Simulation summary

At the r2SCAN+rVV10 level, K4BrCl3 in Cmmm shows a splitting of the top two valence bands of 0.03 eV.

According to r2SCAN+rVV10, C20H15OPS2 in P-1 has a splitting of the top two valence bands of 0.29 eV.

According to r²SCAN, AgHgPS3 in Cc has a splitting of the top two valence bands of 0.18 eV.

According to r2SCAN+rVV10, BaPbCl4 in P4/mmm has a splitting of the top two valence bands of 0.61 eV.

According to r²SCAN, CsBr2F11 in I4/mcm has a splitting of the top two valence bands of 0.00 eV.

According to r2SCAN+rVV10, KInSiSe2S in C2/m has a splitting of the top two valence bands of 0.16 eV.

At the r2SCAN+rVV10 level, TlScGeSe3 in P2_1/m shows a splitting of the top two valence bands of 0.50 eV.

At the r2SCAN+rVV10 level, K2HgCdBr6 in R3 shows a splitting of the top two valence bands of 0.00 eV.

At the r2SCAN+rVV10 level, BaMgZn2Br8 in P-3 shows a splitting of the top two valence bands of 0.00 eV.

According to r²SCAN, Ra3ZnGe2O8 in P-3m1 has a splitting of the top two valence bands of 0.00 eV.

At the r2SCAN+rVV10 level, K2CaCuCl5 in Cmc2_1 shows a splitting of the top two valence bands of 0.00 eV.

At the r2SCAN+rVV10 level, C15H11IO4 in P-1 shows a splitting of the top two valence bands of 0.16 eV.

According to r2SCAN+rVV10, KPaSe2S in P4/mmm has a splitting of the top two valence bands of 0.11 eV.

According to r2SCAN+rVV10, KHI in R3m has a splitting of the top two valence bands of 0.00 eV.

According to r2SCAN+rVV10, Ca5As8 in C2/m has a splitting of the top two valence bands of 0.02 eV.

According to r2SCAN+rVV10, RbNaAgBi in P21/m has a splitting of the top two valence bands of 0.03 eV.

According to r2SCAN+rVV10, C4H8Br2O2Zn in P2_1/c has a splitting of the top two valence bands of 0.00 eV.

According to r²SCAN, RuAsP in Pmn2_1 has a splitting of the top two valence bands of 0.00 eV.

According to r²SCAN, Cs2PbCdO4 in I-4 has a splitting of the top two valence bands of 0.26 eV.

According to r2SCAN+rVV10, Pb4SeS3 in Cmmm has a splitting of the top two valence bands of 0.03 eV.

According to r2SCAN+rVV10, Cs3Na2Cl5 in Immm has a splitting of the top two valence bands of 0.03 eV.

At the r2SCAN+rVV10 level, Ba2Ca2As2O in I4/mmm shows a splitting of the top two valence bands of 0.00 eV.

According to r²SCAN, Cd3O2Cl2 in P2_1/c has a splitting of the top two valence bands of 0.00 eV.

At the r²SCAN level, PbYCuSe3 in Cmcm shows a splitting of the top two valence bands of 0.01 eV.